First-principles data

At the r2SCAN+rVV10 level, monoclinic Pb8TlCs8Br23(010) surface (#8) (remark: perhaps lowered by a distortion) shows a surface energy of 0.21 J/m².

At the r2SCAN level, rhombohedral NbKO2(01-12) surface (#160) (remark: may be polar) shows a surface energy of 1.08 J/m².

According to r2SCAN+rVV10, the (100) surface of NiIrGe2 (P21) (no spin) has a surface energy of 0.81 J/m².

At the r2SCAN level, monoclinic V3TlS6(13-2) surface (#8) (remark: perhaps lowered by a distortion) shows a surface energy of 0.21 J/m².